Within HSE06, a neutral missing O atom (site 1 of 3) in CoCaS2O8 (C2/m) (36-atom cell) is found to have a computed largest gap near EF of 4.488 eV, a computed gap between the highest occupied and lowest unoccupied levels of 4.488 eV, a net magnetic moment of the simulation cell (spin only) of 9 μ_B and a maximum spin magnetic moment on a single atom of 2.709 μ_B.
SnK2Br4(100) (C2/m) (12.4 Å film) was studied in HSE06, where its computed lowest direct bandgap equals 3.787 eV.
ZnSr2GeN (P2_1/m) was studied in optB88-vdW (remark: doubtful: it includes the strain energy of another functional's geometry), where its ΔEf equals -0.67 eV per atom.
Cd substituting for Al in Cu3Al (Pm-3n) (1 in 8) was studied in r2SCAN, where its substitutional energy equals 1.30 eV.
Te on the S site in CuAg2SbS4 (I-42m) (1 in 16) was studied in mBEEF (remark: doubtful: it includes the strain energy of another functional's geometry), where its substitutional energy equals 0.44 eV.
A neutral Cu interstitial in HfTiSe3Te (P21/m) (24-atom cell) was studied in HISS, where its electronic density of states near the Fermi level (within about 0.4 eV) equals 0.286 states/eV per atom.
Within PBEsol, a neutral missing Mg atom (next to 12 Mg) in AlCuMg14 (P-6m2) (48-atom cell, from the pure elements) (remark: doubtful) is found to have a ΔEf of 0.77 eV.
Within MACE-MPA-0 (machine-learned potential), P on the Se site (site 2 of 4) in ordered TaW0.5Mo0.5Se4 (P-6m2) (1 in 32) (remark: doubtful: it includes the strain energy of another functional's geometry) is found to have a substitutional energy of 1.01 eV.
Within LDA, AlCuAgMn (F-43m) is found to have a net spin moment of 0.89 μB/atom.
Within r2SCAN, Cd substituting for Al (5-fold site) in YAg2Al2 (Cmme) (1 in 12) is found to have a substitutional energy of 0.71 eV.
Au on the Pt site (site 2 of 2) in PdPt4V5 (P4/mmm) (25% Au) was studied in r2SCAN, where its unit-cell parameter a equals 2.691 Å, its c lattice constant equals 19.67 Å, its average bond length at the dopant site (12 nearest neighbors) equals 2.778 Å and its relative variation of the volume per atom equals 1.634 %.
Within r²SCAN+D3(BJ), a neutral missing Pt atom (site 1 of 5) in ordered PtS0.2Se1.6Te0.2 (P3m1) (45-atom cell) is found to have an electronic density of states near the Fermi level (within about 0.4 eV) of 0.277 states/eV per atom.
Within rVV10, AgBSe2 (P-1) is found to have a lowest zone-center optical phonon frequency (negative if imaginary) of 43.45 cm⁻¹.
Pb on the Zn site in gahnite (zinc aluminate) (1 in 4) was studied in HSE06, where its substitutional energy equals 4.37 eV.
The (100) surface of LaAuZn2Ge (I4mm) (8.5 Å film) was studied in r²SCAN+SOC, where its electronic density of states near the Fermi level (within about 0.2 eV) equals 0.461 states/eV per atom.
Within MS-PBEl, CrAu8 (I4/mmm) is found to have an electronic density of states near the Fermi level (within about 0.4 eV) of 0.359 states/eV per atom, a spin polarization ratio near the Fermi energy of 7.71 % and a maximum spin magnetic moment on a single atom of 3.829 μ_B.
As substituting for S in SrLa2S2F4 (I4/mmm) (1 in 8) was studied in HSE06, where its unit-cell parameter a equals 4.065 Å, its c lattice constant equals 19.91 Å, its average bond length at the dopant site (9 nearest neighbors) equals 3.100 Å and its relative variation of the volume per atom equals 1.139 %.
AuRh2La2 (Cmmm) was studied in r2SCAN, where its electronic density of states near the Fermi level (within about 0.4 eV) equals 0.600 states/eV per atom.
A neutral missing Co atom (next to 10 Co and 2 Ta) in Co8Ta (I4/mmm) (27-atom cell, Ta-rich) was studied in r2SCAN, where its ΔEf equals 1.41 eV.
SnAu2Sb(11-20) (R3m) (8.3 Å film) was studied in HISS+SOC, where its electronic density of states near the Fermi level (within about 0.2 eV) equals 0.361 states/eV per atom.
Within PBEsol, Rh2LaSi2N (I4/mmm) is found to have a ΔEf of -1.20 eV per atom.
Within r2SCAN, Al3CuCa2(10-10) (P6_3/mmc) (9.7 Å film) is found to have a vacuum work function of 2.91 eV.
Within PBEsol, NbCaO4 (P-1) (remark: doubtful) is found to have an electron band mass of 2.29 m₀.
Al7Ag2Mg3 (R-3m) was studied in TPSS, where its electronic density of states near the Fermi level (within about 0.4 eV) equals 0.343 states/eV per atom.